crystal & space group & case & functional & result \\
\hline
CsAuH$_{3}$ & I4/mmm & - & HSE06 & calculated widest DOS gap near the Fermi level E$_{F}$ 3.743 eV; calculated energy gap between occupied and unoccupied states 3.743 eV \\
Na$_{2}$CdSiSe$_{4}$ & I-42m & (001) face, film 9.9 angstroms in thickness & LDA & work function Φ 5.5 eV \\
1T-ZrTe$_{2}$ & P-3m1 & rhenium substituting for zirconium, 1 of 9 replaced & rVV10 & electronic DOS in a window of about ±0.4 eV centered on the Fermi energy 0.420 states/eV per atom; spin polarization P close to the Fermi level -5.63 %; largest local spin magnetic moment μ$_{spin}$ 1.119 μ_B \\
BaRu$_{2}$Ge$_{2}$ & Fddd & - & rev-vdW-DF2 & electronic DOS in a window of about ±0.4 eV centered on the Fermi energy 0.350 states/eV per atom \\